First-principles data

Compound  Space group  Theory  Remark  Highest zone-center phonon [cm-1]
Ca5Te3SSe  Cm  DFT (PBEsol)  without LO-TO splitting  225
VRuIrPt  Pmmm  MACE-MPA-0 (machine-learned potential)  without LO-TO splitting  196